## BaCaTi2O6 in Fm-3m, -1.5% biaxial strain in the (111) plane
PBEsol results
energy relative to the unstrained cell: 6.668 meV/atom
mean in-plane stress, positive in tension: -5.907 GPa